Simulation summary

PET-OMAD-S (machine-learned potential) run on Ti10PdPt in C2/m (remark: doubtful: the cell and its end members may not have kept one structure) finished: ΔH_mix relative to Ti5Pd (Cmmm) and Ti5Pt (Cmmm) = -1.652 meV/atom